## monoclinic ordered In0.375Al0.625N (Cm), neutral N vacancy (V_N) (site 5 of 8), 48-atom cell, chemical potentials of the pure elements
r2SCAN+D3(BJ) results
formation energy: 2.59 eV